TiSn2 (space group I4/mmm) was studied in r2SCAN+rVV10+SOC, where its formation energy equals -0.1 eV/atom. ScW (space group P4/nmm) was studied in GGA-PBEsol, where its resistivity times mean free path, ρλ (in the basal plane) equals 12.40 10⁻¹⁶ Ω m² and its resistivity times mean free path, ρλ (along c) equals 26.98 10⁻¹⁶ Ω m². W2TiMoS8 (space group P3m1, #156) was studied in r2SCAN+rVV10, where its volume equals 18 Å³/atom. VHg2 (space group I4/mmm) was studied in GGA-PBEsol, where its volume equals 18 Å³/atom.